First-principles data

MACE-MPA-0 (machine-learned potential) predicts that a Ca substitutional on Sr (CaSr) in Au1 C1 Ir1 Sr2 (#123) (1 in every 12 substituted) has a substitution energy of -0.1 eV. r2SCAN predicts that a Sr substitutional on Nb (SrNb) in beta-Nb$_2$C (1 in every 18 substituted) has a substitution energy of 4.8 eV. r2SCAN gives Au substituting for Mg in CaMgS2O8 (P-3m1) (1 in 6) a substitution energy of 9.1 eV. r2SCAN+D3(BJ)-ATM gives Mg substituting for Al (next to 4 P) in InAl3P3Sb (R3m) (1 in 12) a substitution energy of 0.2 eV. r2SCAN+SOC predicts that a P substitutional on N (PN) (site 3 of 3) in Hf1 N6 Ta5 (#164) (1 in every 24 substituted) (remark: doubtful: it includes the strain energy of another functional's geometry) has a substitution energy of 2.3 eV. r2SCAN+rVV10 gives a Sn substitutional on Li (SnLi) in ferroelectric LiNbO$_3$ (#161) (1 in every 8 substituted) a substitution energy of 5.0 eV. HSE06+D3(BJ) predicts that a B substitutional on As (BAs) in As1 S2 Sb2 (#12) (1 in every 6 substituted) (remark: doubtful: it includes the strain energy of another functional's geometry) has a substitution energy of 2.3 eV. LDA predicts that a S substitutional on N (SN) (next to 6 Hf) in ordered Hf$_{0.75}$Zr$_{0.25}$N (#187) (1 in every 16 substituted) (remark: doubtful: it includes the strain energy of another functional's geometry) has a substitution energy of 3.2 eV. SevenNet-0 (machine-learned potential) gives a Mg substitutional on In (MgIn) in Al5 As6 In1 (#5) (1 in every 4 substituted) a substitution energy of -0.6 eV. PBEsol predicts that a S substitutional on P (SP) (9-fold site) in Cr1 Ni1 P1 (#189) (1 in every 9 substituted) (remark: doubtful) has a substitution energy of 0.9 eV. LDA predicts that a Cu substitutional on Ni (CuNi) in Ni1 Sb1 Ti1 (#216) (1 in every 8 substituted) (remark: doubtful: it includes the strain energy of another functional's geometry) has a substitution energy of 1.5 eV. HSE06 predicts that Sn substituting for Ge in Sr2GeO4 (P21/c) (1 in 4) has a substitution energy of 1.9 eV. r2SCAN+D3(BJ) gives an O substitutional on Se (OSe) (site 6 of 6) in ordered HfS$_{0.25}$Se$_{1.5}$Te$_{0.25}$ (#156) (1 in every 24 substituted) (remark: doubtful) a substitution energy of -2.4 eV. r2SCAN predicts that Bi substituting for Ge (5-fold site) in Fe2Ge3 (P-4c2) (1 in 24) (remark: doubtful: the cells may be in different spin or electronic states, so their differences needn't come from the stated change) has a substitution energy of -0.1 eV. HSE06 gives a Rh substitutional on W (RhW) (6-fold site) in triclinic La$_2$W$_2$O$_9$ (1 in every 4 substituted) a substitution energy of 8.5 eV. LDA gives a Bi substitutional on Ge (BiGe) (next to 2 Ge and 2 Si) in Ge3 Si1 Sn2 (#25) (1 in every 12 substituted) (remark: doubtful: it includes the strain energy of another functional's geometry) a substitution energy of 0.9 eV. vdW-DF2 gives a Pb substitutional on Ga (PbGa) (next to 1 As and 3 Sb) in As1 Ga2 In5 Sb6 (#8) (1 in every 6 substituted) (remark: doubtful: it includes the strain energy of another functional's geometry) a substitution energy of 0.5 eV. optB88-vdW gives a Sc substitutional on Hf (ScHf) in As1 Hf1 P1 (#129) (1 in every 8 substituted) (remark: doubtful: it includes the strain energy of another functional's geometry) a substitution energy of 0.0 eV. revTPSS gives a Te substitutional on Cl (TeCl) in Cl1 Na1 (#71) (1-in-16 doping, with +0.75% equibiaxial strain parallel to (110)) (remark: doubtful: it includes the strain energy of another functional's geometry) a substitution energy of 3.9 eV. r2SCAN gives a Ta substitutional on W (TaW) in Na2 O4 W1 (#141) (1 in every 4 substituted) (remark: doubtful: two programs disagree under PBEsol) a substitution energy of 1.0 eV. r2SCAN gives Y replacing Ra in cubic RaSrHfSnO6 (F-43m, no. 216) (site fraction 1/4) a substitution energy of 2.3 eV. SG4 predicts that a Na substitutional on Zr (NaZr) in Ir1 Pt2 Zr1 (#123) (1 in every 8 substituted) (remark: doubtful: it includes the strain energy of another functional's geometry) has a substitution energy of 4.3 eV. PBEsol predicts that a Bi substitutional on Ta (BiTa) in Si2 Ta1 (#151) (1 in every 9 substituted) has a substitution energy of 6.1 eV. LDA predicts that a substitutional Pb dopant (PbNi) in Ni (1 in every 27 substituted) (remark: doubtful: it includes the strain energy of another functional's geometry) has a substitution energy of 1.3 eV. PBEsol predicts that an In substitutional on Ag (InAg) in Ag4 Ba1 La3 (#123) (1 in every 16 substituted) has a substitution energy of -0.6 eV. SCAN+rVV10 predicts that a Pt substitutional on Ga (PtGa) in SC16 GaAs (#205) (1 in every 32 substituted) (remark: doubtful: it includes the strain energy of another functional's geometry) has a substitution energy of 0.7 eV. PBEsol gives Cd substituting for Hg in RhHg2 (P4/mmm) (1 in 16) a substitution energy of -0.2 eV. HSE06 gives a F substitutional on O (FO) in Ag1 Cu2 O4 (#15) (1 in every 16 substituted) a substitution energy of -1.6 eV. r2SCAN-L predicts that Sn substituting for Nb in NbMoN (P3m1) (1 in 9) (remark: doubtful: it includes the strain energy of another functional's geometry) has a substitution energy of 2.4 eV. SevenNet-0 (machine-learned potential) predicts that a Sb substitutional on P (SbP) in Ag1 O4 P1 Zn1 (#82) (1 in every 5 substituted) has a substitution energy of 4.6 eV. PBEsol gives a Cr substitutional on vanadium (Cr$_\text{V}$) in Ni9 Sc2 V1 (#123) (1 in every 4 substituted) a substitution energy of 1.2 eV. r2SCAN+D3(BJ) predicts that a Se substitutional on N (SeN) in anti-NiAs-type NbN (1 in every 18 substituted) has a substitution energy of 5.7 eV.